Simulation summary

cesium sodium telluride Cs3Na5Te8 (Cm) by GW (G0W0@PBEsol) (remark: doubtful: the cells may differ in a second way, such as a distortion that only some of them made, so their differences needn't come from the stated change) → calculated VBM–CBM gap 1.42 eV